Task: estimate the HSE06 hybrid DFT result for lead antimonate in #46.
Answer: calculated bandgap 3.2 eV

Q: What does r2SCAN+D4 give for the (10-2) surface of Bi3SbTe6 in P21/m?
A: The specific surface energy is 0.2 J m-2.

In experiments on GeS2 (amorphous), the optical gap is 3.2 eV (298 K, approximate).
Q: What does G0W0 with spin-orbit coupling give for germanium disulfide in #15?
A: The calculated bandgap is 3.2 eV.

Q: What does the study of adsorption in HSE06 (starting from r2SCAN's structures) give for the (001) face of Ti₃AlB₄ in #47?
A: The E_ads of OH (HSE06) is -1.90 eV, the hybrid-DFT (HSE06) adsorption energy for *Cl is -2.62 eV and the HSE06-calculated ΔE_Cl* − ΔE_OH* is -0.719 eV.

Task: estimate the QSGW with the vertex result for MgSnAsP in #24.
Answer: bandgap Eg (QSGW + vertex) 1.88 eV and lowest direct QP bandgap (QSGW incl. vertex correction) 1.88 eV

Task: estimate the HSEsol result for ordered Al₂GeTe₀.₉₃₇₅Se₀.₀₆₂₅ in #81.
Answer: cell volume per atom 26 Å³ per atom

Task: estimate the r2SCAN meta-GGA result for Ta3Al2N in P4132 (remark: −2.43 eV and −2.55 eV on other faces).
Answer: E_ads(F) from r2SCAN -2.735 eV

Task: estimate the r2SCAN meta-GGA result for Mo3Mn3B8 in Pmm2.
Answer: compression modulus 266 GPa

Q: What does RPBE give for the (101) face of TbRhGe in #62?
A: The energy of hydrogen adsorption with the revised Perdew–Burke–Ernzerhof (RPBE) functional is -0.58 eV, the *CO adsorption energy ΔE from RPBE is -1.751 eV and the energy of adsorption of H minus that of CO using the Hammer–Hansen–Nørskov revised PBE (RPBE) functional is 1.17 eV.

Q: What does the study of a defect (r2SCAN, against HSE06's band edges) give for a platinum-for-silicon substitution in ordered MgGe₀.₅Si₀.₅N₂ in #31?
A: The E_form (mid-gap Fermi level, growth conditions favoring the defect) is 6.85 eV.

Task: estimate the DFT-LDA result for Ca₃Ga₃N₅ in #2.
Answer: G-modulus 52 GPa and elastic modulus (E) 137 GPa

Q: What does r2SCAN meta-GGA give for the (0001) face of hexagonal Mn₅Si₃ in #193?
A: The vacuum work function is 3.5 eV.

Task: estimate the r2SCAN meta-GGA result for ZrNbN2 in R-3m.
Answer: net spin moment 0.0 μB/atom

Task: estimate the DFT (PBEsol) result for TaBe in #63.
Answer: net spin moment 0.0 μB/atom

Q: What does r2SCAN meta-GGA give for TbNbO4 in C2/c?
A: The volumetric mass density is 7.04 g/cm^3 and the energy above the lowest-energy combination of other phases is -120 meV atom⁻¹.

Task: estimate the HSE06 hybrid DFT result for SrHgO₂ in #166.
Answer: ΔHf -1.7 eV per atom

Q: What does r2SCAN meta-GGA give for YBi₂O₄Br in #123?
A: The ion-clamped dielectric constant (r²SCAN) is 5.35.

Q: What does G0W0 from r2SCAN give for Mg2InSbN4 in Pmn21?
A: The calculated G0W0 band gap is 2.55 eV.

Task: estimate the r2SCAN meta-GGA result for the (11-20) surface of LiY18Cu5Si6S42 in R3.
Answer: specific surface energy 0.7 J m-2

Q: What does r2SCAN meta-GGA give for Sc₄Bi₃Se in #65?
A: The net spin moment is 0.0 μB/atom.

Q: What does r2SCAN+rVV10 give for the (10-11) face of potassium metathioborate in #167 (remark: about 1.0 eV less on a face of like energy)?
A: The electron affinity (semilocal DFT) is 2.64 eV and the depth of the valence band maximum below the vacuum level in semilocal DFT is 5.64 eV.

Task: estimate the HSE06 hybrid DFT result for Cu2HgGeSeS3 in Cm.
Answer: calculated lowest direct bandgap 1.02 eV, volumetric mass density 5.70 g/cm^3 and energy above the lowest-energy combination of other phases 12 meV atom⁻¹

Q: What does r2SCAN meta-GGA give for the (001) surface of MgTiNi in P4/nmm (remark: on (001), next to Mg)?
A: The Ea(H₂(g) dissociative adsorption, r2SCAN) is 0.652 eV and the r2SCAN TS energy for H₂ dissociation relative to the gas-phase molecule and clean surface is 0.65 eV.

Q: What does r2SCAN+D4 give for SbAsSe₃ in #14?
A: The compression modulus is 18 GPa.